Calculated properties

the aqueous reaction H2O2 + GeH(GeH3)(SiH3)2 → H2O + Ge(OH)(GeH3)(SiH3)2, undissociated molecules at 1 mol/L in pure water, no explicit solvent / ωB97M-V/C-PCM//B3LYP-D4 (remark: checked against only a few measurements) / Gibbs energy of reaction at 25 °C: -336.9 kJ/mol
aqueous reaction H3PO4 + Ga(OH)2(NHGaCl2(H2O))(H2O) → P(O)(OH)2(OGaCl2(H2O)) + Ga(OH)2(NH2)(H2O), undissociated species, c = 1 mol/L, pure H2O as implicit solvent only / DLPNO-CCSD(T)/CBS//B3LYP-D4 plus ωB97M-V/SMD solvation (remark: checked against only a few measurements) / Gibbs energy of reaction at 25 °C: -31.5 kJ/mol
reaction CH3C(O)OOH + SiH2(CH3)2 → CH3COOH + SiH(OH)(CH3)2 in aqueous solution, undissociated species, c = 1 mol/L, pure H2O as implicit solvent only / PBE0-D3(BJ)/SMD//B3LYP-D4 (remark: checked against only a few measurements) / Gibbs energy of reaction at 25 °C: -424.6 kJ/mol